| Compound | System | Method | Remark | Result |
|---|---|---|---|---|
| amorphous InGaZnO4 (cooled at 3 K/ps) | Zn atom (bonded to 3 O; to 4 O without the defect; 2.83 Å from the defect) at interstitial H (charge -1; as a hydroxyl; nearest metals In at 2.5 Å, In at 2.5 Å, In at 2.7 Å, Zn at 2.8 Å and Zn at 2.8 Å) | LAK on r2SCAN geometries | such values missed their lab check; a learned potential made the glass; it may ionize in a larger cell; metals trap two of the electrons, and in HSE06 such forms are almost never as stable as charge +1; includes a lasting rearrangement of the glass | C_Q (e²qQ/h) of ⁶⁷Zn 25.4 MHz |
| amorphous SiO2 with 2.1 OSiMe3 and 2.1 OH per nm² | - | r2SCAN+rVV10 | one small patch, and a learned potential made the glass; the surface is metastable, as it has a lower form; a thin slab's edges, which may be those of its other face | E_VBM vs. vacuum level -7.00 eV; conduction band edge position with respect to the vacuum level -1.39 eV |